Relaxed structures from a DFT study of the reaction La-O-H* + SiH(NMe2)3 → La-O-SiH(NMe2)2* + HNMe2 (next cycle's ligand exchange; following O-H* + LaCp3 → O-La(C5H5)2* + CpH and then O-La(C5H5)2* + H2O → O-La(C5H5)(OH)* + CpH and then O-La(C5H5)(OH)* + H2O → O-La(OH)2* + CpH; the grafted La is bonded to two O and two OH of the surface) on α-cristobalite SiO2(101) with 4.9 single silanols per nm²

They can include metastable forms, forms that only their symmetry keeps from distorting, and reference structures, such as a clean host or a free molecule. Many lattices were held, and may come from another functional. Learned potentials proposed many of the starting structures, and made any amorphous part.

A slab (6 C, 36 H, 1 La, 3 N, 66 O and 33 Si atoms), relaxed in r2SCAN+rVV10 with the first 40 atoms held:
145
Lattice="12.8567 0 0 -2.0524 12.6918 0 0 0 27.5" pbc="T T F"
H 7.08 2.814 6
H 3.353 5.987 6
H -0.375 9.16 6
H 8.755 12.333 6
H 1.73 0.184 6.474
H 10.859 3.357 6.474
H 7.132 6.53 6.474
H 3.405 9.703 6.474
O 5.86 1.102 7.332
O 2.133 4.275 7.332
O 11.262 7.448 7.332
O 7.535 10.621 7.332
Si 6.589 2.542 7.355
Si 2.862 5.715 7.355
Si -0.866 8.888 7.355
Si 8.264 12.061 7.355
Si 2.254 0.294 7.843
O 9.266 0.518 7.774
Si 11.383 3.467 7.843
O 5.539 3.691 7.774
Si 7.656 6.64 7.843
O 1.812 6.864 7.774
Si 3.929 9.813 7.843
O 10.942 10.037 7.774
O 0 2.816 7.898
O 9.129 5.989 7.898
O 5.402 9.162 7.898
O 1.675 12.335 7.898
Si 5.232 0.017 8.345
O 2.383 1.84 8.29
Si 1.505 3.19 8.345
O 11.512 5.013 8.29
Si 10.634 6.363 8.345
O 7.785 8.186 8.29
Si 6.907 9.536 8.345
O 4.058 11.358 8.29
O 7.806 2.577 8.414
O 4.078 5.75 8.414
O 0.351 8.923 8.414
O 9.48 12.096 8.414
Si 5.378 4.897 8.847
Si 1.649 8.065 8.849
Si 9.104 1.719 8.853
O 10.408 2.674 8.868
O 6.683 5.848 8.867
O 2.956 9.016 8.867
Si 10.776 11.237 8.852
O -0.775 12.19 8.867
O 5.295 0.65 9.825
O 10.679 6.992 9.828
O 6.917 10.186 9.826
O 1.536 3.782 9.853
O 1.436 7.467 10.332
O 10.539 10.653 10.338
O 8.899 1.149 10.351
O 5.175 4.352 10.354
Si 4.575 0.382 11.238
O 5.509 8.501 11.244
O 1.744 11.658 11.176
O 0.085 2.12 11.291
Si 0.906 3.521 11.319
O 9.227 5.323 11.252
Si 10.042 6.727 11.278
Si 6.291 9.923 11.286
O 3.599 1.622 11.562
O 9.017 7.924 11.626
O -0.095 4.743 11.668
O 5.276 11.102 11.707
Si 1.96 7.684 11.847
Si 9.381 1.33 11.886
Si 5.676 4.53 11.877
Si 11.091 10.822 11.852
O 3.433 7.04 12.028
O -0.299 10.177 11.979
O 10.839 0.673 12.098
O 7.148 3.89 12.081
O 2.096 9.243 12.222
O 9.516 2.891 12.299
O 5.807 6.083 12.33
Si 1.226 10.619 12.335
O -1.676 12.378 12.274
O 5.701 0.36 12.42
Si 12.383 1.058 12.387
Si 8.695 4.274 12.365
O 11.2 6.709 12.402
Si 4.955 7.456 12.355
O 7.475 9.907 12.389
O 2.046 3.481 12.472
O 8.297 0.609 12.849
Si 3.408 2.653 12.822
O 4.667 3.718 12.843
Si -0.308 5.892 12.793
O 0.946 6.91 12.841
Si 8.795 9.055 12.763
O 10.081 10.026 12.847
Si 5.015 12.22 12.861
O 5.176 8.118 13.836
O 1.406 11.261 13.774
O 12.494 1.689 13.882
O 8.944 4.87 13.862
H 4.89 9.037 13.944
H 8.764 5.805 14.023
H 0.46 2.14 14.101
O 3.386 1.887 14.208
O 8.553 8.323 14.204
H 5.871 2.795 14.253
O -0.461 5.263 14.28
O 4.669 11.676 14.309
H 7.176 1.991 14.437
H 11.587 4.763 14.438
H 7.624 8.298 14.465
H -1.187 9.24 14.642
O 6.297 2.127 14.817
La 4.632 0.073 14.945
H 0.51 8.812 14.868
H 2.535 9.685 15.173
H -0.755 7.666 15.336
C -0.482 8.727 15.308
H -0.747 11.619 15.289
H 1.742 0.612 15.58
H 2.458 8.036 15.825
C 2.824 9.053 16.019
H 3.918 9.004 16.061
C -0.483 12.336 16.065
H 4.631 11.511 16.289
H 10.296 9.881 16.566
N -0.523 9.296 16.651
N 0.745 11.899 16.764
H -1.327 12.455 16.758
O 3.97 11.803 16.945
H 10.595 8.271 17.24
C 10.983 9.296 17.193
H 3.452 10.996 17.215
H 3.415 1.165 17.331
N 2.31 9.592 17.288
Si 0.688 10.232 17.376
C 3.173 0.191 17.79
H 10.971 9.711 18.204
H 2.296 7.697 18.275
H 3.795 8.633 18.427
C 2.703 8.711 18.394
H 1.994 12.548 18.354
H 2.352 0.382 18.495
H 0.375 10.333 18.823
H 2.358 9.116 19.347

A slab (6 C, 36 H, 1 La, 3 N, 66 O and 33 Si atoms), relaxed in r2SCAN+rVV10 with the first 40 atoms held:
145
Lattice="12.8567 0 0 -2.0524 12.6918 0 0 0 27.5" pbc="T T F"
H 7.08 2.814 6
H 3.353 5.987 6
H -0.375 9.16 6
H 8.755 12.333 6
H 1.73 0.184 6.474
H 10.859 3.357 6.474
H 7.132 6.53 6.474
H 3.405 9.703 6.474
O 5.86 1.102 7.332
O 2.133 4.275 7.332
O 11.262 7.448 7.332
O 7.535 10.621 7.332
Si 6.589 2.542 7.355
Si 2.862 5.715 7.355
Si -0.866 8.888 7.355
Si 8.264 12.061 7.355
Si 2.254 0.294 7.843
O 9.266 0.518 7.774
Si 11.383 3.467 7.843
O 5.539 3.691 7.774
Si 7.656 6.64 7.843
O 1.812 6.864 7.774
Si 3.929 9.813 7.843
O 10.942 10.037 7.774
O 0 2.816 7.898
O 9.129 5.989 7.898
O 5.402 9.162 7.898
O 1.675 12.335 7.898
Si 5.232 0.017 8.345
O 2.383 1.84 8.29
Si 1.505 3.19 8.345
O 11.512 5.013 8.29
Si 10.634 6.363 8.345
O 7.785 8.186 8.29
Si 6.907 9.536 8.345
O 4.058 11.358 8.29
O 7.806 2.577 8.414
O 4.078 5.75 8.414
O 0.351 8.923 8.414
O 9.48 12.096 8.414
Si 1.649 8.065 8.846
Si 9.101 1.719 8.85
O 10.408 2.672 8.868
Si 5.378 4.896 8.852
O 6.684 5.848 8.866
O 2.955 9.016 8.868
Si 10.778 11.239 8.852
O -0.773 12.19 8.868
O 5.279 0.639 9.825
O 10.671 6.996 9.828
O 6.936 10.177 9.827
O 1.564 3.792 9.852
O 8.865 1.148 10.341
O 1.428 7.461 10.327
O 10.554 10.666 10.348
O 5.181 4.363 10.364
O 0.109 2.108 11.223
Si 4.599 0.403 11.265
Si 0.938 3.502 11.313
O 9.226 5.33 11.261
Si 10.046 6.729 11.284
O 5.516 8.508 11.26
Si 6.298 9.93 11.283
O 1.766 11.676 11.273
O 3.615 1.637 11.57
O -0.077 4.715 11.677
O 9.036 7.931 11.658
O 5.292 11.127 11.661
Si 1.967 7.672 11.835
Si 9.375 1.325 11.865
Si 5.669 4.537 11.894
Si 11.095 10.85 11.863
O 10.84 0.664 12.013
O 3.44 7.037 12.009
O -0.299 10.202 12.024
O 7.147 3.901 12.097
O 2.084 9.227 12.226
Si 12.364 1.085 12.329
O 9.52 2.886 12.275
O 5.807 6.092 12.35
O -1.683 12.405 12.294
O 5.755 0.408 12.402
Si 8.698 4.267 12.365
O 11.224 6.703 12.389
Si 4.955 7.466 12.37
O 7.479 9.919 12.391
Si 1.238 10.611 12.389
O 2.039 3.436 12.502
Si -0.296 5.871 12.785
O 0.961 6.89 12.839
Si 8.8 9.078 12.775
Si 5.031 12.218 12.844
O 8.329 0.597 12.859
Si 3.426 2.628 12.864
O 4.658 3.731 12.858
O 10.087 10.052 12.861
O 12.39 1.796 13.792
O 8.979 4.849 13.865
O 5.138 8.126 13.853
O 1.391 11.16 13.876
H 0.324 2.295 14.026
H 8.731 5.763 14.05
H 4.866 9.047 13.983
O 3.438 1.85 14.237
O 8.573 8.376 14.235
H 5.92 2.744 14.275
O -0.468 5.279 14.287
H -0.373 8.358 14.278
O 4.68 11.628 14.263
H 7.238 1.949 14.385
H 11.558 4.812 14.443
H 7.647 8.36 14.509
H 1.588 0.57 14.849
O 6.393 2.102 14.83
H -1.18 11.656 14.882
H 0.759 10.249 15.018
La 4.772 0.021 15.081
H 1.884 8.187 15.132
H 11.302 9.42 15.065
C -0.688 8.782 15.231
C -0.955 12.53 15.496
H 0.15 0.268 15.847
N 0.439 9.578 15.792
H -0.952 7.977 15.918
C 1.623 8.712 16.052
H 2.451 9.342 16.381
N -0.064 12.189 16.608
H 1.379 7.98 16.826
H 10.061 11.232 16.783
H 2.535 1.496 16.95
H 9.588 9.526 16.857
O 2.918 11.859 17.119
Si -0.035 10.614 17.264
C 10.033 10.354 17.428
C 2.179 0.627 17.519
H 3.601 11.571 17.728
N -1.493 10.023 17.913
H 1.241 0.922 18.012
H 2.93 0.378 18.27
H 10.999 7.967 18.313
H 1.012 10.378 18.263
H 9.368 10.576 18.273
C 11.364 8.879 18.809
H -0.485 8.683 19.186
H 10.712 9.068 19.672

A slab (6 C, 36 H, 1 La, 3 N, 66 O and 33 Si atoms), relaxed in r2SCAN+rVV10 with the first 40 atoms held:
145
Lattice="12.8567 0 0 -2.0524 12.6918 0 0 0 27.5" pbc="T T F"
H 7.08 2.814 6
H 3.353 5.987 6
H -0.375 9.16 6
H 8.755 12.333 6
H 1.73 0.184 6.474
H 10.859 3.357 6.474
H 7.132 6.53 6.474
H 3.405 9.703 6.474
O 5.86 1.102 7.332
O 2.133 4.275 7.332
O 11.262 7.448 7.332
O 7.535 10.621 7.332
Si 6.589 2.542 7.355
Si 2.862 5.715 7.355
Si -0.866 8.888 7.355
Si 8.264 12.061 7.355
Si 2.254 0.294 7.843
O 9.266 0.518 7.774
Si 11.383 3.467 7.843
O 5.539 3.691 7.774
Si 7.656 6.64 7.843
O 1.812 6.864 7.774
Si 3.929 9.813 7.843
O 10.942 10.037 7.774
O 0 2.816 7.898
O 9.129 5.989 7.898
O 5.402 9.162 7.898
O 1.675 12.335 7.898
Si 5.232 0.017 8.345
O 2.383 1.84 8.29
Si 1.505 3.19 8.345
O 11.512 5.013 8.29
Si 10.634 6.363 8.345
O 7.785 8.186 8.29
Si 6.907 9.536 8.345
O 4.058 11.358 8.29
O 7.806 2.577 8.414
O 4.078 5.75 8.414
O 0.351 8.923 8.414
O 9.48 12.096 8.414
Si 1.649 8.065 8.846
Si 9.101 1.718 8.85
O 10.407 2.672 8.867
Si 5.378 4.896 8.852
O 6.683 5.848 8.865
O 2.955 9.016 8.868
Si 10.778 11.238 8.853
O -0.773 12.189 8.867
O 5.278 0.637 9.826
O 1.566 3.797 9.848
O 10.671 6.996 9.828
O 6.932 10.18 9.826
O 8.865 1.147 10.341
O 1.428 7.464 10.328
O 5.179 4.359 10.362
O 10.561 10.667 10.351
O 0.113 2.106 11.21
Si 4.602 0.405 11.267
Si 0.936 3.504 11.307
O 9.218 5.337 11.26
Si 10.045 6.733 11.283
O 5.516 8.513 11.262
Si 6.297 9.936 11.284
O 1.774 11.675 11.286
O 3.613 1.637 11.568
O -0.084 4.712 11.669
O 9.04 7.939 11.655
O 5.291 11.13 11.669
Si 1.967 7.67 11.836
Si 9.376 1.329 11.863
Si 5.668 4.535 11.892
Si 11.098 10.853 11.868
O 10.842 0.671 12.009
O 3.441 7.036 12.006
O -0.294 10.21 12.037
O 7.144 3.898 12.095
O 2.083 9.223 12.237
Si 12.367 1.092 12.323
O 9.521 2.892 12.266
O 5.808 6.091 12.342
O -1.683 12.411 12.295
O 5.76 0.421 12.403
Si 8.695 4.27 12.363
O 11.223 6.702 12.388
Si 4.956 7.465 12.366
O 7.483 9.925 12.388
Si 1.244 10.611 12.403
O 2.038 3.441 12.495
Si -0.298 5.866 12.781
O 0.962 6.881 12.836
Si 8.803 9.083 12.775
Si 5.032 12.227 12.849
O 8.334 0.602 12.86
Si 3.421 2.631 12.859
O 4.656 3.731 12.856
O 10.09 10.055 12.866
O 12.394 1.814 13.779
O 8.974 4.847 13.864
O 5.14 8.118 13.853
O 1.405 11.158 13.89
H 0.342 2.285 14.026
H 4.873 9.041 13.979
H 8.729 5.76 14.053
O 3.425 1.852 14.232
O 8.569 8.377 14.232
H 5.916 2.768 14.268
O -0.467 5.27 14.282
H -0.254 8.283 14.345
O 4.678 11.646 14.271
H 7.236 1.981 14.41
H 11.571 4.783 14.436
H 7.641 8.36 14.502
H 1.546 0.49 14.798
O 6.381 2.13 14.836
H -1.178 11.558 14.871
H 0.789 10.255 15.036
La 4.773 0.048 15.086
H -1.482 9.336 15.073
H 2.001 8.252 15.174
C -0.598 8.732 15.275
C -0.988 12.458 15.46
H 0.099 0.178 15.78
N 0.494 9.584 15.822
H -0.848 7.946 15.989
C 1.714 8.771 16.09
H 2.515 9.437 16.415
N -0.11 12.177 16.598
H 10.063 11.082 16.758
H 2.4 1.512 16.893
H 1.503 8.036 16.87
H 9.655 9.366 16.917
O 2.902 12.005 17.163
Si -0.02 10.618 17.281
C 10.067 10.237 17.447
C 2.078 0.643 17.482
N -1.449 9.982 17.948
H 3.484 11.787 17.893
H 1.127 0.906 17.966
H 2.838 0.445 18.24
H 1.039 10.441 18.28
H 9.39 10.476 18.278
H 11.128 7.933 18.441
C -1.405 8.881 18.896
H -0.392 8.746 19.283
H 10.788 9.083 19.747

A slab (6 C, 36 H, 1 La, 3 N, 66 O and 33 Si atoms), relaxed in r2SCAN+rVV10 with the first 40 atoms held:
145
Lattice="12.8567 0 0 -2.0524 12.6918 0 0 0 27.5" pbc="T T F"
H 7.08 2.814 6
H 3.353 5.987 6
H -0.375 9.16 6
H 8.755 12.333 6
H 1.73 0.184 6.474
H 10.859 3.357 6.474
H 7.132 6.53 6.474
H 3.405 9.703 6.474
O 5.86 1.102 7.332
O 2.133 4.275 7.332
O 11.262 7.448 7.332
O 7.535 10.621 7.332
Si 6.589 2.542 7.355
Si 2.862 5.715 7.355
Si -0.866 8.888 7.355
Si 8.264 12.061 7.355
Si 2.254 0.294 7.843
O 9.266 0.518 7.774
Si 11.383 3.467 7.843
O 5.539 3.691 7.774
Si 7.656 6.64 7.843
O 1.812 6.864 7.774
Si 3.929 9.813 7.843
O 10.942 10.037 7.774
O 0 2.816 7.898
O 9.129 5.989 7.898
O 5.402 9.162 7.898
O 1.675 12.335 7.898
Si 5.232 0.017 8.345
O 2.383 1.84 8.29
Si 1.505 3.19 8.345
O 11.512 5.013 8.29
Si 10.634 6.363 8.345
O 7.785 8.186 8.29
Si 6.907 9.536 8.345
O 4.058 11.358 8.29
O 7.806 2.577 8.414
O 4.078 5.75 8.414
O 0.351 8.923 8.414
O 9.48 12.096 8.414
Si 5.378 4.896 8.849
Si 1.649 8.065 8.844
Si 9.104 1.718 8.855
O 10.408 2.674 8.867
O 6.683 5.848 8.866
O 2.954 9.017 8.867
Si 10.777 11.237 8.854
O -0.775 12.19 8.866
O 5.303 0.651 9.82
O 10.682 6.997 9.825
O 6.914 10.188 9.826
O 1.527 3.79 9.852
O 1.44 7.45 10.321
O 10.552 10.657 10.345
O 8.898 1.153 10.354
O 5.174 4.357 10.358
Si 4.578 0.419 11.235
O 1.723 11.708 11.203
O 0.077 2.144 11.299
Si 0.907 3.539 11.325
O 9.216 5.345 11.252
Si 10.035 6.745 11.273
O 5.495 8.526 11.259
Si 6.287 9.943 11.289
O 3.613 1.675 11.52
O 9.02 7.952 11.609
O -0.083 4.77 11.688
O 5.28 11.131 11.704
Si 1.965 7.702 11.826
Si 9.376 1.347 11.89
Si 5.673 4.543 11.882
Si 11.091 10.837 11.864
O 3.428 7.052 12.044
O -0.297 10.197 12.013
O 10.834 0.692 12.107
O 7.145 3.905 12.088
O 2.11 9.269 12.156
O 9.515 2.911 12.289
O 5.804 6.099 12.324
Si 1.237 10.634 12.335
O -1.68 12.397 12.272
O 5.702 0.398 12.413
Si 12.378 1.077 12.392
Si 8.692 4.293 12.367
O 11.193 6.73 12.397
Si 4.953 7.472 12.366
O 7.473 9.924 12.391
O 2.051 3.5 12.472
Si 3.412 2.664 12.809
Si -0.308 5.931 12.795
O 0.934 6.969 12.839
Si 8.794 9.069 12.76
O 8.29 0.633 12.857
O 4.666 3.738 12.857
O 10.082 10.039 12.857
Si 5.006 12.243 12.863
O 1.439 11.208 13.803
O 12.49 1.706 13.888
O 8.947 4.889 13.862
O 5.175 8.118 13.853
H 8.761 5.822 14.027
H 4.935 9.049 13.966
H 0.482 2.093 14.134
O 3.385 1.852 14.168
O 8.551 8.311 14.187
H 5.869 2.819 14.276
O -0.446 5.351 14.304
O 4.643 11.698 14.304
H 7.177 2.014 14.436
H 11.617 4.835 14.482
H 7.628 8.311 14.472
O 6.309 2.159 14.84
H 2.089 8.091 14.79
H 1.485 0.105 15.048
La 4.676 0.084 14.981
H 0.919 10.1 15.167
H -0.189 7.941 15.388
H 3.117 9.417 15.393
H -0.762 11.085 15.355
C 2.31 8.728 15.647
C -0.614 12.046 15.846
N 1.101 9.511 16.002
C -0.04 8.597 16.25
H -0.945 9.173 16.441
H -1.516 12.263 16.436
H 2.608 8.118 16.498
H 2.837 1.514 16.596
N 0.612 12.084 16.648
H 0.187 7.99 17.129
O 2.894 11.555 17.222
C 2.743 0.692 17.327
Si 1.419 10.67 17.535
H 3.659 11.095 17.58
H 1.841 0.919 17.91
H 3.594 0.724 18.011
H 2.261 9.534 18.095
H -1.198 11.835 18.262
N 0.374 10.591 18.917
C -0.888 11.273 19.136
H -1.68 10.546 19.363
H 1.612 9.225 19.932
H -0.831 11.964 19.991
C 0.663 9.743 20.063
H -0.127 8.991 20.206
H 0.715 10.34 20.984

A slab (6 C, 36 H, 1 La, 3 N, 66 O and 33 Si atoms), relaxed in r2SCAN+rVV10 with the first 40 atoms held:
145
Lattice="12.8567 0 0 -2.0524 12.6918 0 0 0 27.5" pbc="T T F"
H 7.08 2.814 6
H 3.353 5.987 6
H -0.375 9.16 6
H 8.755 12.333 6
H 1.73 0.184 6.474
H 10.859 3.357 6.474
H 7.132 6.53 6.474
H 3.405 9.703 6.474
O 5.86 1.102 7.332
O 2.133 4.275 7.332
O 11.262 7.448 7.332
O 7.535 10.621 7.332
Si 6.589 2.542 7.355
Si 2.862 5.715 7.355
Si -0.866 8.888 7.355
Si 8.264 12.061 7.355
Si 2.254 0.294 7.843
O 9.266 0.518 7.774
Si 11.383 3.467 7.843
O 5.539 3.691 7.774
Si 7.656 6.64 7.843
O 1.812 6.864 7.774
Si 3.929 9.813 7.843
O 10.942 10.037 7.774
O 0 2.816 7.898
O 9.129 5.989 7.898
O 5.402 9.162 7.898
O 1.675 12.335 7.898
Si 5.232 0.017 8.345
O 2.383 1.84 8.29
Si 1.505 3.19 8.345
O 11.512 5.013 8.29
Si 10.634 6.363 8.345
O 7.785 8.186 8.29
Si 6.907 9.536 8.345
O 4.058 11.358 8.29
O 7.806 2.577 8.414
O 4.078 5.75 8.414
O 0.351 8.923 8.414
O 9.48 12.096 8.414
Si 5.38 4.897 8.847
Si 9.103 1.719 8.852
O 10.408 2.672 8.867
O 6.683 5.85 8.866
Si 1.648 8.064 8.852
O 2.955 9.014 8.867
Si 10.776 11.238 8.855
O -0.775 12.19 8.867
O 5.289 0.651 9.825
O 10.682 7.005 9.821
O 6.916 10.185 9.827
O 1.544 3.771 9.854
O 8.876 1.159 10.349
O 1.433 7.464 10.336
O 10.541 10.671 10.349
O 5.193 4.352 10.355
Si 4.575 0.389 11.244
O 9.249 5.316 11.232
O 5.486 8.517 11.245
O 1.747 11.662 11.189
O 0.091 2.137 11.343
Si 0.928 3.527 11.326
Si 10.04 6.733 11.266
Si 6.285 9.93 11.286
O 3.602 1.631 11.571
O -0.078 4.757 11.642
O 9.001 7.915 11.615
O 5.282 11.12 11.705
Si 9.382 1.33 11.876
Si 5.693 4.545 11.877
Si 1.952 7.677 11.854
Si 11.082 10.829 11.87
O 10.839 0.662 12.04
O 3.427 7.037 12.036
O -0.304 10.195 11.995
O 7.17 3.915 12.097
O 2.081 9.236 12.228
O 9.536 2.891 12.298
O 5.816 6.102 12.317
Si 1.227 10.623 12.348
O -1.702 12.375 12.331
O 5.707 0.371 12.42
Si 12.367 1.062 12.413
Si 8.723 4.279 12.359
O 11.201 6.729 12.387
Si 4.948 7.465 12.356
O 7.468 9.901 12.39
O 2.074 3.517 12.469
Si 3.425 2.672 12.828
O 4.688 3.734 12.841
Si -0.322 5.889 12.773
Si 8.785 9.043 12.758
O 10.076 10.006 12.848
O 8.303 0.621 12.853
O 0.943 6.892 12.854
Si 5.02 12.23 12.866
O 9.012 4.899 13.845
O 5.169 8.12 13.841
O 1.422 11.257 13.785
O 12.469 1.639 13.927
H 8.746 5.813 14.013
H 4.88 9.036 13.957
H -0.185 2.57 14.067
O 3.436 1.916 14.217
O -0.564 5.184 14.223
O 8.538 8.296 14.193
H 5.9 2.796 14.252
O 4.677 11.685 14.313
H 7.203 1.984 14.419
H 11.359 5.027 14.419
H 7.609 8.288 14.458
H -1.106 9.208 14.595
O 6.335 2.135 14.818
La 4.64 0.096 14.942
H 0.579 8.787 14.909
H 2.55 9.729 15.215
H -0.76 11.636 15.221
C -0.43 8.724 15.312
H -0.707 7.663 15.374
H 1.699 0.644 15.468
H 2.51 8.102 15.922
C -0.518 12.38 15.978
C 2.842 9.135 16.087
H 3.937 9.119 16.15
H 10.305 9.943 16.44
H 4.639 11.576 16.354
N -0.522 9.347 16.627
N 0.701 11.971 16.714
H -1.375 12.506 16.655
O 3.964 11.889 16.982
C 10.963 9.376 17.114
H 3.343 1.258 17.228
H 10.566 8.354 17.181
N 2.288 9.699 17.327
H 3.432 11.092 17.256
Si 0.655 10.322 17.36
C 3.106 0.297 17.715
H 10.913 9.826 18.108
H 1.922 12.679 18.301
H 2.274 0.502 18.403
H 2.286 7.836 18.373
H 3.76 8.807 18.536
C 2.668 8.861 18.471
H 0.306 10.448 18.797
H 2.289 9.288 19.4

A slab (6 C, 36 H, 1 La, 3 N, 66 O and 33 Si atoms), relaxed in r2SCAN+rVV10 with the first 40 atoms held:
145
Lattice="12.8567 0 0 -2.0524 12.6918 0 0 0 27.5" pbc="T T F"
H 7.08 2.814 6
H 3.353 5.987 6
H -0.375 9.16 6
H 8.755 12.333 6
H 1.73 0.184 6.474
H 10.859 3.357 6.474
H 7.132 6.53 6.474
H 3.405 9.703 6.474
O 5.86 1.102 7.332
O 2.133 4.275 7.332
O 11.262 7.448 7.332
O 7.535 10.621 7.332
Si 6.589 2.542 7.355
Si 2.862 5.715 7.355
Si -0.866 8.888 7.355
Si 8.264 12.061 7.355
Si 2.254 0.294 7.843
O 9.266 0.518 7.774
Si 11.383 3.467 7.843
O 5.539 3.691 7.774
Si 7.656 6.64 7.843
O 1.812 6.864 7.774
Si 3.929 9.813 7.843
O 10.942 10.037 7.774
O 0 2.816 7.898
O 9.129 5.989 7.898
O 5.402 9.162 7.898
O 1.675 12.335 7.898
Si 5.232 0.017 8.345
O 2.383 1.84 8.29
Si 1.505 3.19 8.345
O 11.512 5.013 8.29
Si 10.634 6.363 8.345
O 7.785 8.186 8.29
Si 6.907 9.536 8.345
O 4.058 11.358 8.29
O 7.806 2.577 8.414
O 4.078 5.75 8.414
O 0.351 8.923 8.414
O 9.48 12.096 8.414
Si 5.377 4.896 8.844
Si 1.651 8.066 8.845
Si 9.1 1.719 8.85
O 10.409 2.669 8.868
O 6.683 5.846 8.867
O 2.956 9.017 8.867
Si 10.777 11.239 8.855
O -0.774 12.19 8.866
O 5.298 0.652 9.824
O 10.692 6.967 9.844
O 6.92 10.191 9.824
O 1.557 3.766 9.855
O 8.852 1.154 10.341
O 5.154 4.345 10.343
O 1.449 7.462 10.328
O 10.549 10.678 10.354
Si 4.598 0.377 11.246
O 5.55 8.473 11.232
O 1.769 11.653 11.18
O 0.118 2.112 11.326
Si 0.949 3.505 11.326
O 9.28 5.279 11.283
Si 10.076 6.689 11.304
Si 6.313 9.904 11.287
O 3.617 1.61 11.586
O -0.059 4.732 11.647
O 9.05 7.881 11.663
O 5.279 11.058 11.733
Si 5.704 4.505 11.85
Si 1.997 7.68 11.832
Si 9.383 1.297 11.86
Si 11.105 10.824 11.87
O 10.852 0.64 11.961
O 7.17 3.838 11.981
O 3.468 7.031 12.007
O -0.28 10.186 11.975
O 2.119 9.237 12.213
O 9.531 2.845 12.327
O 5.85 6.057 12.308
Si 4.996 7.427 12.34
Si 1.25 10.613 12.337
O -1.678 12.369 12.347
O 5.732 0.347 12.42
Si 12.366 1.04 12.384
Si 8.694 4.228 12.367
O 11.231 6.661 12.441
O 7.509 9.888 12.375
O 2.098 3.512 12.468
O 8.339 0.553 12.846
Si 3.442 2.657 12.835
O 4.711 3.712 12.843
Si -0.259 5.867 12.781
O 0.989 6.896 12.829
Si 8.819 9.033 12.777
O 10.108 10 12.855
Si 5.035 12.192 12.876
O 5.208 8.079 13.828
O 1.432 11.245 13.778
O 12.44 1.629 13.898
O 8.805 4.803 13.879
H 4.91 8.993 13.944
H 12.056 2.5 14.049
H 8.774 5.751 14.043
O 3.449 1.917 14.232
O -0.434 5.175 14.247
O 8.563 8.333 14.23
H 5.902 2.805 14.277
O 4.682 11.669 14.329
H 7.224 2.041 14.519
H 7.628 8.271 14.463
H -0.961 9.154 14.452
H 0.389 4.934 14.682
O 6.32 2.136 14.846
La 4.649 0.084 14.939
H 0.57 8.48 15.016
H 2.5 9.661 15.161
H -0.752 11.717 15.164
C -0.472 8.636 15.286
H -0.948 7.653 15.393
H 1.74 0.707 15.466
H 2.526 8.038 15.885
C -0.508 12.434 15.946
C 2.808 9.088 16.042
H 3.902 9.118 16.117
H 10.323 10.157 16.112
H 4.612 11.518 16.35
N -0.597 9.386 16.529
H -1.374 12.56 16.61
N 0.688 11.977 16.692
C 10.865 9.6 16.89
H 10.357 8.636 17.018
O 3.94 11.829 16.983
H 3.394 11.038 17.236
H 3.379 1.23 17.264
N 2.212 9.636 17.269
Si 0.602 10.309 17.292
C 3.101 0.267 17.723
H 10.788 10.155 17.83
H 2.217 7.777 18.322
H 1.893 12.61 18.321
H 2.261 0.481 18.398
C 2.582 8.808 18.422
H 3.674 8.771 18.512
H 0.252 10.426 18.731
H 2.177 9.231 19.342
